DFT results

Hg2Zn3Se3Te2(010) surface [Cm], film 8.5 angstroms in thickness / HSE06 / specific surface energy 0.20 J/m²